ordered InSb2Te0.5Se3.5 (Pm) by DFT (LDA) (remark: doubtful: it includes the strain energy of another functional's geometry) => energy of mixing from InSb2Te4 and InSb2Se4 in the R-3m structure -2.537 meV/atom